Simulation summary

We ran DFT (r2SCAN) on Ag6InGa12 (space group R-3m) and found that its plasma energy ħω_p is 4.83 eV, its RMS Fermi velocity is 7.34 ×10⁵ m/s, its figure of merit ρ0λ is 16.4 ×10⁻¹⁶ Ω m², its smallest intraband plasma frequency is 4.61 eV, its max. plasma freq. is 5.24 eV and its figure of merit ρλ along the optimal transport axis is 14.7 ×10⁻¹⁶ Ω m². We ran DFT (r2SCAN) on CaYSeS (space group No. 160) and found that its shear modulus is 47.4 GPa, its E is 117 GPa, its Poisson coefficient is 0.23, its density ρ is 4.28 g/cm3, its modulus of hydrostatic compression is 72.4 GPa and its universal elastic anisotropy index is 0.84. We ran DFT (r2SCAN) on Na₂BiPaO₆ (space group No. 146) and found that its energy separation ΔE to the next valence band is 0.23 eV. When Tl2MgMnO6 (space group R3) is calculated with DFT (r2SCAN), the electron effective mass in the ab plane is 0.35 m_0 and the electron effective mass along c is 0.44 m_0. We ran DFT (r2SCAN) on Cu₆OF₁₁ (space group No. 1) and found that its ⟨q_Bader⟩(Cu) is 1.45 e, its ⟨q_Bader⟩(O) is -0.93 e and its ⟨q_Bader⟩(F) is -0.70 e. When Tl₄BiPa₃O₁₂ (space group No. 229) is calculated with r2SCAN with spin–orbit coupling, the valence-band ΔSO is 0.032 eV, the spin splitting ΔEVB is 0.00 meV, the α (VB spin splitting) is 0.00 eV Å, the CB spin splitting is 0.00 meV and the conduction-band spin-splitting constant α is 0.00 eV Å. When TiNiRuAl (space group No. 216) is calculated with DFT (r2SCAN), the μ_0M_s is 0.17 T and the Fermi-level spin polarization is 20 %. We ran r2SCAN+U on Ca₃Fe₂(SeO₃)₆ (space group No. 167) and found that its computed E_gap is 2.48 eV.